Calculated properties

180° DW on (010) in o-ZrO2 (Pca21), +2% biaxial strain across the polar axis, wall with polar layers in register and the tetragonal pattern reversed (locally Pbca) by LDA on r2SCAN+rVV10 geometries (remark: not checked against measurements) -> σDW 0.7 mJ/m², rigid-wall hopping barrier for one step, O staying in its cation tetrahedron 558.1 mJ/m²
180° DW on (010) in o-HfO2 (Pca21), with the tetragonal pattern reversed and the polar layers in register, which is locally Pbca by r2SCAN+rVV10 (remark: not checked against measurements) -> σDW -38.5 mJ/m², Eb for moving the whole wall by one step via oxygen crossing the cation plane 235.3 mJ/m², polarization change across the domain wall, with oxygen crossing the cation plane 136.1 μC cm⁻², dilatation normal to the domain wall -3 pm
180° DW on (010) in o-Hf0.964La0.018Ta0.018O2 (Pca21), tetragonal component switched, polar layers matched across the boundary, locally orthorhombic Pbca, one sample of random alloy disorder on 168 sites by LDA on r2SCAN+rVV10 geometries (remark: not checked against measurements) -> σDW -33 mJ/m²
180° domain wall on the (10-10) plane in wurtzite GaN, zigzag-type domain wall, IDB* configuration, strained biaxially by +3% transverse to the polar axis by DFT (r2SCAN) (remark: not checked against measurements) -> σDW 269.6 mJ/m², domain-wall migration barrier per unit area 444.3 mJ/m², ΔP (across the wall) 246.3 μC cm⁻²
180° DW on (010) in o-Zr0.911Si0.089O2 (Pca21), tetragonal component switched, polar layers matched across the boundary, locally orthorhombic Pbca, one sample of random alloy disorder on 168 sites by r2SCAN+rVV10 (remark: not checked against measurements; a lower form on the path isn't counted) -> σDW 51 mJ/m²
180° domain wall on the (11-20) plane in wurtzite Al0.583Sc0.417N, armchair domain wall, single random-alloy snapshot (240 sites) by HSE06 on r2SCAN+rVV10 geometries (remark: not checked against measurements) -> σDW 172 mJ/m², average activation energy per unit wall area for moving a flat domain wall by one step 136 mJ/m²
the 180° domain wall on (10-10) in wurtzite Al0.583Sc0.417N, the zigzag inversion boundary IDB*, one random arrangement of 216 sites by r2SCAN on r2SCAN+rVV10 geometries (remark: not checked against measurements) -> σDW 161 mJ/m², average activation energy per unit wall area for moving a flat domain wall by one step 237 mJ/m²
180° domain wall on the (10-10) plane in wurtzite Al0.741Ca0.130Si0.130N, inversion domain boundary of zigzag IDB* type, one randomly generated alloy arrangement with 216 sites by r2SCAN+rVV10 (remark: not checked against measurements) -> σDW 163 mJ/m², average activation energy per unit wall area for moving a flat domain wall by one step 599 mJ/m²